Simulation summary

vdW-DF2 run on CoBiS4 (No. 12) finished: bulk elastic modulus = 38 GPa
HSE06 run on RuGaGe (No. 216) finished: bulk elastic modulus = 145 GPa
SevenNet-l3i5 (machine-learned potential) run on Ca2AlNO2 (No. 36) finished: bulk elastic modulus = 97 GPa
MACE-MPA-0 (machine-learned potential) run on LiAgS (Cmme) finished: bulk elastic modulus = 37 GPa